{"compound": "ordered PbHf0.5Ti0.5O3", "space_group": "I4mm, No. 107", "system": "Pb-site In (In_Pb), 1 in 8", "method": "r²SCAN", "lattice constant a [Å]": 5.662, "lattice constant c [Å]": 8.345, "mean distance from the doped site to its 8 nearest neighbours [Å]": 2.651, "change in volume per atom [%]": 0.004}
{"compound": "Hg2SO4", "space_group": "P2/c", "system": "neutral Hg vacancy, 28-atom cell", "method": "rev-vdW-DF2", "computed widest gap near the Fermi level [eV]": 1.562, "computed gap between filled and empty levels [eV]": 1.562}
{"compound": "CSi3 (11-20) surface", "space_group": "R3m, No. 160", "system": "6.6 Å film", "method": "GGA-PBE", "work function [eV]": 4.77}
{"compound": "HgZnS2", "space_group": "Cm", "method": "RPBE", "remark": "doubtful: it includes the strain energy of another functional's geometry", "energy of formation [eV/atom]": -0.38}
{"compound": "HfPtS2Se2", "space_group": "Pm, No. 6", "system": "neutral S vacancy (V_S) (next to 1 Hf and 2 Pt), 24-atom cell, from the pure elements", "method": "LDA", "remark": "doubtful: it includes the strain energy of another functional's geometry", "defect formation energy [eV]": 2.23}
{"compound": "orthorhombic Ni3Sb (100) surface", "system": "4.3 Å film", "method": "GGA-PBE", "work function [eV]": 4.53}
{"compound": "xifengite (Fe5Si3)", "lab value": "ordered moment 1.05 μB (D8_8 (Mn5Si3 type), for Fe, 0 K, 4d site)", "method": "r²SCAN", "density of states within about 0.4 eV of the Fermi level [states/eV per atom]": 0.637, "spin polarisation near the Fermi level [%]": -56.35, "largest spin moment on one atom [μB]": 2.169}
{"compound": "Cu2InAlO4", "space_group": "C2/m", "system": "neutral H interstitial, under -0.5% of biaxial strain in the (001) plane (on the ordered crystal's own axes), 32-atom cell", "method": "GGA-PBEsol", "largest shift of a host atom [Å]": 0.165}
{"compound": "TaNbW2S8", "system": "sheet", "method": "r²SCAN", "density of states within about 0.4 eV of the Fermi level [states/eV per atom]": 0.377, "energy of mixing from NbWS4 and TaWS4 as such sheets [meV/atom]": -0.410}
{"compound": "B2 CoAl (110) surface", "system": "3.9 Å film", "method": "LDA", "density of states within about 0.2 eV of the Fermi level [states/eV per atom]": 1.438}
{"compound": "ordered LiTa0.5Nb0.5O3", "space_group": "R3, No. 146", "method": "GGA-PBEsol", "computed band gap [eV]": 3.48}
{"compound": "CdZnCl4", "space_group": "C2/m", "system": "sheet, 2 layers", "method": "HSE06@PBE", "computed smallest direct gap [eV]": 5.249}